aluminum nitride (AlN) (F$\bar{4}$3m), (110) surface plane, slab thickness = 6.2 Å by PET-MAD-S 1.6 (machine-learned potential) -> surface energy 2.48 J/m2